DFT results

orthorhombic GaCe2LiS5 (No. 36)
functional: r2SCAN meta-GGA
nearest-neighbour bond length d(Ga–S): 2.27 Å
nearest-neighbour bond length d(Li–S): 2.44 Å
nearest-neighbour bond length d(Ce–S): 2.80 Å